Ti$_3$O$_2$ (space group R-3c), (10-11) surface, 4.2 Å film | DFT-PBEsol | work function 3.0 eV
D019 Zr$_3$Al, (0001) surface, 5.0 Å film | optB86b-vdW | work function 4.2 eV
TiVSi$_4$ (space group Amm2), (010) surface, 6.9 Å film | revPBE | work function 4.2 eV
strontium disilicide (space group I4$_1$/amd), (110) surface, 4.6 Å film | DFT (LDA) | work function 3.2 eV
TiSi, (010) film, about 8 Å thick | DFT-r2SCAN | work function 3.5 eV
HfSeTe, Br substituting for Te in a sheet, 1 in 12 | DFT-PBEsol (remark: doubtful) | work function 4.7 eV
NbSiAs (space group P4/nmm), (100) surface, 10.4 Å film | DFT-PBEsol | work function 4.5 eV
L10 NiPt, (110) surface, 3.8 Å film | DFT (LDA) | work function 5.4 eV